First-principles data

| compound | space group | functional | density of states within about 0.2 eV of the Fermi level [states/eV per atom] |
|---|---|---|---|
| tetragonal N2NbZr | P4/mmm | DFT-PBE | 0.446 |